We ran rev-vdW-DF2 on an ordered monolayer of the phosphonic acid C8H19O3P (R-PO(OH)2 → RPO3H* + H*, R = octyl, H* on a surface anion) on α-Al2O3 (surface orientation (1-102), no adsorbates) (surface density 2.74 molecules per nm², 2 in each cell) (remark: this kind of calculation missed its lab check; protons moved, so the layer isn't quite the equation's product) and found that its z_max(molecules) − z_max(uncoated surface), excluding H atoms is 7.9 Å.
When an ordered monolayer of the sulfonic acid C6H6O3S (R-SO3H → RSO3* + ½ H2, R = phenyl) on bare Rh(111) surface (surface density 4.6 molecules per nm², 2 in each cell) is calculated with rev-vdW-DF2 (remark: this kind of calculation missed its lab check), the z_max(molecules) − z_max(uncoated surface), excluding H atoms is 7.1 Å.
We ran rev-vdW-DF2 on an ordered monolayer of the amine C12H27N (R-NH2 → RNH2*, R = dodecyl) on clean h-La2O3(0001) surface (surface density 3.74 molecules per nm², 2 in each cell) (remark: this kind of calculation missed its lab check) and found that its z_max(molecules) − z_max(uncoated surface), excluding H atoms is 11.5 Å.
When an ordered monolayer of the alcohol C12H26O (R-OH → RO* + ½ H2, R = dodecyl) on bare TiN(100) (3.74 molecules per nm², 1 per cell) is calculated with rev-vdW-DF2 (remark: this kind of calculation missed its lab check), the z_max(molecules) − z_max(uncoated surface), excluding H atoms is 11.6 Å.
We ran rev-vdW-DF2 on an ordered monolayer of the thiol C10H5F17S (R-SH → RS* + ½ H2, R = 1H,1H,2H,2H-perfluorodecyl) on bare θ-TaN(0001), ending in Ta (3.84 molecules per nm², 2 per cell) (remark: this kind of calculation missed its lab check) and found that its z_max(molecules) − z_max(uncoated surface), excluding H atoms is 14.6 Å.
When an ordered monolayer of the thiol C11H24S (R-SH → RS* + H*, R = undecyl, H* on a surface anion) on clean (10-10) facet of AlN (surface density 3.24 molecules per nm², 1 in each cell) is calculated with rev-vdW-DF2 (remark: this kind of calculation missed its lab check), the z_max(molecules) − z_max(uncoated surface), excluding H atoms is 10.9 Å.
We ran rev-vdW-DF2 on an ordered monolayer of the alcohol C12H26O (R-OH → RO* + H*, R = dodecyl, H* on a surface anion) on bare rutile SnO2(110) (4.66 molecules per nm², 2 per cell) (remark: this kind of calculation missed its lab check; sensitive to the slab's thickness; protons moved, so the layer isn't quite the equation's product) and found that its z_max(molecules) − z_max(uncoated surface), excluding H atoms is 12.7 Å.
When an ordered monolayer of the carboxylic acid C7H6O2 (R-COOH → RCOO* + ½ H2, R = phenyl) on bare Au(111) surface (surface density 3.92 molecules per nm², 2 in each cell) is calculated with rev-vdW-DF2 (remark: this kind of calculation missed its lab check; without the herringbone reconstruction), the z_max(molecules) − z_max(uncoated surface), excluding H atoms is 6.9 Å.